* methylated a-SiO2 (SiOCH model) with 2.8 Si-CH3 and 1.4 OH per nm², tricarbonyl(trimethylenemethane)ruthenium adsorbed on a full inhibitor layer of pivalic acid (bound by tBuCOOH + OH* → C5H9O2* + H2O; 0.7 per nm²), 1.45 nm² supercell, gas pressure 10 Pa: transition-state theory on ωB97M-V//r2SCAN+rVV10 (remark: not checked against measurements; one patch of a glass that a learned potential made; the slab may have a lower form; with estimated vibrations) log₁₀ of the equilibrium fractional surface coverage of the undissociated molecule at 250 °C, reactions excluded -8.8